DFT results

DFT-r2SCAN predicts that the C_O defect in corundum (Al2O3) (μ_tot(q = +5) = 1 μB, μ_tot(q = +4) = 0 μB, q = +4 in a metastable atomic configuration) (remark: it has rearranged away from the named sites; one charge is never the lowest (negative U); the same atoms are lower as another defect; an unsure charge correction; one charge would lose its carrier to a band; such values missed their lab check) has an effective phonon energy ħΩ in charge state +5, along the +5/+4 configuration coordinate of 50 meV, a Franck–Condon shift d_FC in charge state +4, from the geometry of charge state +5 of 2.25 eV, a Huang-Rhys parameter for charge state +4, from the relaxed geometry of charge state +5 of 33, an effective phonon energy ħΩ in charge state +4, along the +5/+4 configuration coordinate of 63 meV and a spectral width of the emission at T = 0 K (e⁻ capture, initial q = +5) of 0.85 eV.
r²SCAN+rVV10 predicts that the ligand transfer F* + Al(CH3)3 → CH3* + AlF(CH3)2, which hands CH3 to a top Al atom (originally bonded to 5 F) on α-AlF3 (11-20) (surface area of 1.39 nm² per cell) (remark: this method missed its lab check on barriers; a higher saddle may lie on the way; a more strongly bound state lies off this path) has a largest cumulative energy rise from any state to a later one on the reaction and desorption pathway of 1.91 eV.
harmonic transition-state theory on RPBE//rev-vdW-DF2 predicts that the reaction Ru(CH2CHCHCH2)(PhEt)* + O* → Ru(CH2CHCHCH2)* + cyclo[C(CH2CH3)(O)CHCHCHCHCH]* on Ru(0001) (PhEt: ethylbenzene) (remark: the saddle is only one stage's, and another may be higher; a lower path, on which other bonds change too, may exist; the barrier may be far too high, as the path may not begin at the reactant's lowest pose; the path may not begin at the reactant's pose; DFT didn't follow the whole path) has a base-10 logarithm of the per-site reverse rate constant in s⁻¹ at 300 °C and unit coverages of -0.1.
r²SCAN+rVV10 predicts that a C atom (in CO; bonded to O, and to 3 Ti of the surface) of the adsorbed product of the step CoCp(CO)2 → Co(C5H5)(CO)* + CO* on bare Ti(0001) (coverage 0.84 per nm²) (remark: the product may have lower forms) has an interatomic distance between bonded C and O atoms of 1.37 Å, a shortest C(adsorbate)–Ti(surface) bond length of 1.95 Å, a longest adsorbate–surface C–Ti bond of 2.09 Å and a vertical position with respect to the top non-H surface atom prior to adsorption of 1.0 Å.
ωB97X-D3(BJ) gives gaseous Nb(CF3)Cl4⁺ (doublet, cation of: tetrachloro(trifluoromethyl)niobium) a ZPE correction of 0.539 eV.
LAK on r²SCAN geometries gives an O atom (bonded to 1 In, 1 Ga and 1 Zn; 1.70 Å from the defect) at interstitial H (charge -1; as a hydroxyl; nearest metals Zn at 2.4 Å, Ga at 2.6 Å, Zn at 2.6 Å, Ga at 2.7 Å and Zn at 2.8 Å) in amorphous indium gallium zinc oxide with an atomic ratio of In:Ga:Zn = 1:1:4 (remark: such values missed their lab check; a learned potential made the glass; the structure isn't a minimum in HSE06; it may ionize in a larger cell; metals trap two of the electrons, and in HSE06 such forms are almost never as stable as charge +1; includes a lasting rearrangement of the glass) a ¹⁷O quadrupole coupling constant (C_Q) of 3.15 MHz.
r²SCAN ΔSCF on r²SCAN+rVV10 geometries predicts that an N atom (in C9H17N2Zr; bonded to 2 C and Zr; accepting an H bond from N; one of 2 alike) of the adsorbed product of the step N-H* + ZrCp(NMe2)3 → N-Zr(C5H5)(NMe2)2* + HNMe2 on AlN(10-10) with one NH2 on each surface Al atom and one H on each surface N atom (surface coverage 1.08 nm⁻²) (remark: its lab check passed, but had no case like this; the product may have lower forms) has a binding energy E_b of the nitrogen 1s level with respect to the vacuum level of the surface without adsorbates (calibrated to one measured line) of 401.28 eV, a N 1s core-level shift with respect to the substrate line of 0.41 eV, a N 1s core-level shift excluding final-state screening, relative to the same line of the substrate of 0.03 eV and a final-state component of the N 1s CLS (referenced to the substrate line) of 0.38 eV.
DFT-r2SCAN gives an In atom (neighbours O at 2.11, 2.15, 2.21, 2.26 and 2.26 Å; H at 1.85 Å; nearest metal Ga at 3.01 Å; 1.85 Å from the defect) at an O vacancy holding one H (charge -1; as H on metal; the missing O was bonded to 2 In and 1 Ga; nearest metals In at 1.9 Å, In at 2.0 Å, Ga at 2.8 Å, In at 3.4 Å and In at 3.4 Å) in a-In-Ga-O (cation ratio In:Ga = 2:1) (remark: not checked against measurements; a learned potential made the glass; it may ionize in a larger cell; metals trap two of the electrons, and in HSE06 such forms are almost never as stable as charge +1; includes a lasting rearrangement of the glass; without the cell's charged background, about 0.2 eV higher per unit of positive charge; with the core hole its sign may differ) an In 1s binding energy shift without final-state effects, relative to the In average in the defect-free film of -0.07 eV and a defect-induced initial-state shift in the In 1s binding energy of the same atom of -0.14 eV.
HSE06+rVV10 on r²SCAN+rVV10 geometries predicts that Re adatom on free-standing 1H-MoSe2 monolayer with a MoSe_3 vacancy cut from the upper face, one Mo removed with three of its Se neighbours (adsorption from the upper side, 77 sheet atoms per supercell) has a HOMO energy relative to the vacuum level on the atom's side of -5.64 eV and an E_LUMO vs. vacuum level on the side with the atom of -4.81 eV.
r²SCAN+rVV10 gives Zn/Ta co-substituted anatase TiO2 with 1 Zn and 2 Ta on the Ti sublattice per 16 f.u. (lowest-energy arrangement identified, zero stress, space group P-4m2) (remark: not checked against measurements) a largest O displacement magnitude u_max from ideal positions of 0.22 Å.
r²SCAN+rVV10 predicts that a PbZr0.5Ti0.5O3(001) thin-film capacitor (polar tetragonal P4mm phase) with O-terminated IrO2(101) electrodes at zero bias (short circuit) (11 cation planes thick, ending in (Zr,Ti)O2, ordered alloy, rutile IrO2 strained to fit the film, abrupt single-domain model) (remark: this method missed its lab check; the electrode is strained by up to 5.9%; an electrode reconstructed; includes any change in the interface's bonding) has a change in electron Schottky barrier height on polarization reversal (P away from minus toward the electrode) of 1.15 eV and an effective screening length of the electrodes of 0.088 Å.
DD-r²SCAN predicts that the Rh_Si defect in zinc-blende SiC (total magnetic moment 1 μB for q = 0 and 2 μB for q = -1) has a (1-/0) defect level above the top of the valence band of 2.32 eV and a (1-/0) defect level below the bottom of the conduction band of 0.28 eV.